DFT results

With r2SCAN ΔSCF, we obtain for a metal with a share of the trapped electrons at an O vacancy holding one H (charge -1; with two electrons trapped on metals) in a-Ga-Zn-O (cation ratio Ga:Zn = 1:2) (remark: not checked against measurements; a learned potential made the glass; some sites may ionize in a larger cell; some sites include a lasting rearrangement of the glass; most sites are probably less stable than at charge +1) a Zn 2p XPS BE shift variability between sites where the probed atom is Zn (1 SD, n = 6) of 0.41 eV.

With LAK ΔSCF on r2SCAN geometries, we obtain for the nearest metal to an H on metal at an O vacancy holding two H (charge +2) in amorphous In-Ga-Zn oxide (In:Ga:Zn = 1:1:2) (remark: not checked against measurements; a learned potential made the glass; some sites include a lasting rearrangement of the glass) a Zn 2p XPS BE shift variability between sites where the probed atom is Zn (1 SD, n = 4) of 0.27 eV.

With r2SCAN ΔSCF, we obtain for the nearest metal to an H on metal at an O vacancy holding one H (charge -1; with two electrons trapped on metals) in a-Ga-Zn-O (cation ratio Ga:Zn = 1:5) (remark: not checked against measurements; a learned potential made the glass; some sites may ionize in a larger cell; most sites are probably less stable than at charge +1) a Zn 2p XPS BE shift variability between sites where the probed atom is Zn (1 SD, n = 5) of 0.30 eV.

Calculations on a metal with a share of the trapped electrons at an O vacancy holding one H (charge -1; with two electrons trapped on metals) in low-density a-InGaZnO4 model with ρ = 4.75 g·cm⁻³ with r2SCAN ΔSCF (remark: not checked against measurements; a learned potential made the glass; some sites may ionize in a larger cell; most sites are probably less stable than at charge +1) yield a Zn 2p XPS BE shift variability between sites where the probed atom is Zn (1 SD, n = 4) of 0.53 eV.

Calculations on the metal atom (of those within 4 Å) whose 1s level changes most at interstitial H (charge +1) in amorphous In-Zn oxide (In:Zn = 1:2) with r2SCAN ΔSCF (remark: not checked against measurements; a learned potential made the glass; some sites aren't minima in HSE06; some sites include a lasting rearrangement of the glass) yield a Zn 2p XPS BE shift variability between sites where the probed atom is Zn (1 SD, n = 4) of 0.27 eV.

With LAK ΔSCF on r2SCAN geometries, we obtain for the nearest metal to an H on metal at interstitial H (charge -1) in amorphous In-Ga-Zn oxide (In:Ga:Zn = 3:1:1) (remark: not checked against measurements; a learned potential made the glass; some sites include a lasting rearrangement of the glass; most sites probably have a lower form) a Zn 2p XPS BE shift variability between sites where the probed atom is Zn (1 SD, n = 4) of 0.27 eV.

Calculations on the metal atom (of those within 4 Å) whose 1s level changes most at an O vacancy (charge +2) in a-In-Zn-O (cation ratio In:Zn = 1:5) with LAK ΔSCF on r2SCAN geometries (remark: not checked against measurements; a learned potential made the glass; some sites include a lasting rearrangement of the glass) yield a Zn 2p XPS BE shift variability between sites where the probed atom is Zn (1 SD, n = 7) of 0.38 eV.

With LAK ΔSCF on r2SCAN geometries, we obtain for a metal with a share of the trapped electrons at interstitial H (charge -1; with two electrons trapped on metals) in amorphous 1:2:1 indium-gallium-zinc oxide (remark: not checked against measurements; a learned potential made the glass; some sites may ionize in a larger cell; some sites include a lasting rearrangement of the glass; most sites are probably less stable than at charge +1) a Zn 2p XPS BE shift variability between sites where the probed atom is Zn (1 SD, n = 4) of 0.33 eV.

Calculations on the metal atom (of those within 4 Å) whose 1s level changes most at an O vacancy (charge +2) in amorphous 2:1:1 indium-gallium-zinc oxide with r2SCAN ΔSCF (remark: not checked against measurements; a learned potential made the glass; some sites aren't minima in HSE06; most sites include a lasting rearrangement of the glass) yield a Zn 2p XPS BE shift variability between sites where the probed atom is Zn (1 SD, n = 9) of 0.16 eV.

With LAK ΔSCF on r2SCAN geometries, we obtain for the metal atom (of those within 4 Å) whose 1s level changes most at an O vacancy (charge +2) in amorphous Ga-Zn oxide (Ga:Zn = 1:1) (remark: not checked against measurements; a learned potential made the glass; some sites include a lasting rearrangement of the glass) a Zn 2p XPS BE shift variability between sites where the probed atom is Zn (1 SD, n = 6) of 0.47 eV.

With HSE06 ΔSCF on r2SCAN geometries, we obtain for the metal atom (of those within 4 Å) whose 1s level changes most at an O vacancy (charge +2) in amorphous 1:3:2 indium-gallium-zinc oxide (remark: not checked against measurements; a learned potential made the glass; most sites include a lasting rearrangement of the glass) a Zn 2p XPS BE shift variability between sites where the probed atom is Zn (1 SD, n = 9) of 0.63 eV.

With LAK ΔSCF on r2SCAN geometries, we obtain for the nearest metal to an H on metal at interstitial H (charge -1) in amorphous 2:1:2 indium-gallium-zinc oxide (remark: not checked against measurements; a learned potential made the glass; some sites include a lasting rearrangement of the glass; most sites probably have a lower form) a Zn 2p XPS BE shift variability between sites where the probed atom is Zn (1 SD, n = 9) of 0.41 eV.